Computed values

DFT-LDA predicts that InLaNi (space group P31m) has a density of states within about 0.4 eV of the Fermi energy of 0.731 states/eV per atom.